Computed values

GFN1-xTB (tight binding) predicts that P substituting for Si (site 2 of 13) in GeSi13 (R3m) (7.69% P) has a computed maximum gap around the Fermi energy of 0.240 eV and a computed occupied-unoccupied gap of 0.000 eV. r2SCAN predicts that V_Ta⁰ (15-fold site) in Al₃Ta₄ (P6/mmm) (28-atom cell) has a DOS near EF (about ±0.4 eV) of 0.648 states/eV per atom. rVV10 predicts that the (110) facet of Pt₂Nb (I4/mmm) (11.9 Å film) (remark: doubtful: it includes the strain energy of another functional's geometry) has a γ_surf of 1.91 J m-2. PBEsol+DMFT predicts that Hf3Ti3CoSb2 (P-62m) has a max. long-lived d moment (PM state) of 0.221 μ_B, a largest instantaneous d-electron local moment of 1.678 μ_B and a mass enhancement m*/m of 1.203. HSE06 predicts that the (100) surface of CuIn (I4/m) (9.4 Å film) has a work function of 4.07 eV. MS-B86bl predicts that Zrᵢ⁰ in Ti₂ZrBa₃O₉ (Amm2) (30-atom cell) (remark: doubtful: the moment doesn't fit the electron count, so bands are partly filled on this k-mesh) has a net spin magnetic moment per cell of 1.876 μ_B and a largest single-site spin moment (m_max) of 0.522 μ_B. r2SCAN gives the (100) facet of CuScSSe (C2/m) (12.4 Å film) an electron affinity of 3.95 eV. HSE06 predicts that HfGeO₄ (I4₁/amd) has a computed smallest valence-to-conduction band gap at the same k-point of 6.292 eV. HSE06 gives the (101) facet of Ga₂Ni₄Sr (I4/mcm) (13.1 Å film) a work function of 3.30 eV. vdW-DF-cx predicts that V_Pd⁰ (next to 8 Au and 4 Pd) in CuAu₄Pd₃ (C2/m) (32-atom cell, from the pure elements) (remark: doubtful: it includes the strain energy of another functional's geometry) has a formation energy of 1.52 eV. r2SCAN predicts that a neutral Ta vacancy in TaMo2 (P-3m1) (36-atom cell, Mo-rich) has a formation energy of 4.18 eV. WC gives the (001) facet of marrite (PbAgAsS₃) (3.6 Å film) (remark: doubtful: it includes the strain energy of another functional's geometry) a γ_surf of 0.25 J m-2. TM gives a (100) slab of Ru₂YbSi₂ (about 8 Å thick) a DOS near EF (about ±0.2 eV) of 0.544 states/eV per atom. PBEsol gives a (100) film of SrCuO2 (about 9 Å thick, with Ni for the outermost Cu) a work function of 2.87 eV. PBEsol gives Ni_Mo in GaMo₂C MAX phase (1 in 16) a substitution energy E_sub of 0.51 eV. r2SCAN+D3(BJ) predicts that Pt₂VS₃Se₃ (Cm) has a largest single-site spin moment (m_max) of 1.315 μ_B. PBEsol+SOC gives LaCe2Sn3Bi6 (C2/m) (remark: doubtful: it includes the strain energy of another functional's geometry) a formation enthalpy of -0.54 eV/atom. vdW-DF-cx gives Os₃O₆BrCl₅ (Fmm2) a computed band gap of 0.00 eV. r2SCAN predicts that the (11-20) surface of Nb4InC2P (P-6m2) (4.8 Å film) has a mean NN distance of 2.266 angstrom, a film thickness t from the outermost nuclear positions of 3.877 angstrom and a shortest interatomic distance of 2.072 angstrom. PBEsol gives ZnAu₄Mg₃ (P4/mmm) a minimum optical phonon frequency ω_min at the Γ point (imaginary modes negative) of 47.95 1/cm. r2SCAN gives Hf4Ta3NbN4 (I4mm) a formation enthalpy of -1.23 eV/atom. HSE06 gives Al_Zn (site 2 of 4) in Zn₄HgMgTe₆ (P3m1) (25% Al) a computed maximum gap around the Fermi energy of 0.262 eV and a computed occupied-unoccupied gap of 0.000 eV. HSE06 gives Ga2PSb (Cm) a formation enthalpy of -0.33 eV/atom. SOGGA11 gives S_O (next to 4 V) in V₂Si₂O₇ (Fd3̄m) (1 in 28) a net spin magnetic moment per cell of 16 μ_B and a largest single-site spin moment (m_max) of 1.888 μ_B. Measurements on undoped NbLiO3 (trigonal, R3c) find a band gap of 4.0 eV. HSE06 predicts that Ru_Li in trigonal NbLiO₃ (25% Ru) (remark: doubtful) has a computed maximum gap around the Fermi energy of 2.216 eV. BLYP gives In₂Y₇Se₃ (C2/m) a DOS near EF (about ±0.4 eV) of 0.895 states/eV per atom. r2SCAN predicts that In_Zn in Ti₂ZnMnO₆ (R3) (1 in 4) has a largest single-site spin moment (m_max) of 4.242 μ_B. HSE06 predicts that the (100) surface of TiVC (I-4m2) (6.2 Å film) has a work function of 3.75 eV. r2SCAN predicts that Pt_Co in Al₂CuCo₂ (R3̄m) (1 in 14) has a substitution energy E_sub of -1.24 eV. vdW-DF2 gives Al16P10SiAs5 (Cc) (far pair) (remark: doubtful: it includes the strain energy of another functional's geometry) a pair interaction energy (negative = attractive) of -0.042 eV. HSE06 gives the (110) facet of Mg₂SSe (I4̄2d) (6.1 Å film) an electron affinity of 2.83 eV. r2SCAN+SOC gives Al_Zn in Zn₂AuMg (I4/mmm) (1 in 16) (remark: doubtful: it includes the strain energy of another functional's geometry) a substitution energy E_sub of 0.28 eV.